First-principles data

Formula & Space group & System & Functional & Result \\
\hline
NbVB4 & Pmmm, #47 & (1+1) SL & r²SCAN & mean distance from V to its 12 nearest neighbours 2.360 Å \\
NbVRh2Pt2Zn2 & C222, #21 & - & r²SCAN & mean distance from V to its 12 nearest neighbours 2.724 Å \\
Hf2ZrVZn2Ga2 & C222, #21 & - & r²SCAN & mean distance from V to its 12 nearest neighbours 2.850 Å \\
NbV2Al3 & C2/m, #12 & - & r²SCAN & mean distance from V to its 12 nearest neighbours 2.759 Å; mean distance from Nb to its 12 nearest neighbours 2.791 Å \\